Computed values

Within PBEsol, the (100) face of In2Ga2AlSb5 (indium gallium aluminum antimonide) (I-4m2) (4.4 Å film) is found to have an IP of 4.85 eV.

Within PBEsol, a silver dopant on a germanium site in Heusler MnCo2Ge (1 in 8) is found to have a substitution energy E_sub of 2.25 eV.